r2SCAN+rVV10 run on BSCl [P6₃mc] finished: bulk modulus = 45 GPa
r2SCAN run on GaN [P6₃cm] finished: bulk modulus = 72 GPa; vs experiment: GaN (wurtzite, P63mc): bulk modulus = 195 GPa
r2SCAN+rVV10 run on CClF₃ [R3m] finished: bulk modulus = 9 GPa
r2SCAN+rVV10 run on SnHgK₂Te₄ [I4̄2m] finished: bulk modulus = 21 GPa
r2SCAN run on TiSrLi₂Se₄ [I4̄2m] finished: bulk modulus = 36 GPa
r2SCAN run on β-NaFeO2-type GaLiS₂ finished: bulk modulus = 47 GPa
r2SCAN run on Zr₄B₂BiS [P6̄m2] finished: bulk modulus = 127 GPa
r2SCAN+U run on K₂FeSe₂O₆ [R3̄m] finished: bulk modulus = 58 GPa
r2SCAN run on HgMgNa₄F₈ [F4̄3m] finished: bulk modulus = 51 GPa
r2SCAN run on rhombohedral NiF3 [R-3c] finished: bulk modulus = 60 GPa
r2SCAN run on Al₄Si₃O₁₂ [I4₁22] finished: bulk modulus = 215 GPa
r2SCAN+rVV10 run on MgCs₂GeTe₄ [Fddd] finished: bulk modulus = 13 GPa
r2SCAN run on ZnGaO₄B [Pnma] finished: bulk modulus = 174 GPa
r2SCAN+rVV10 run on rocksalt MgTe finished: bulk modulus = 52 GPa
r2SCAN+rVV10 run on Sn₂HgMgP₄ [I4̄] finished: bulk modulus = 67 GPa
r2SCAN+rVV10 run on CdBa₂Te₃ [Pnma] finished: bulk modulus = 33 GPa